Computed values

| formula | case | theory | remark | stable defect charge at E_F − E_V = 0, with E_V that of a-InGaZn₄O₇ [e] | stable charge state at the CBM of amorphous InGaZn₄O₇ [e] |
|---|---|---|---|---|---|
| Zn replacing Hf near the interface of an amorphous HfO₂ layer on amorphous InGaZn₄O₇ | z = 1.0 Å into a-HfO₂ (z = 0 at interface 2), bonding neighbors: 7 O | HISS | one site in one model; shallow levels aren't counted; includes a wider rearrangement of the stack | 2 | -2 |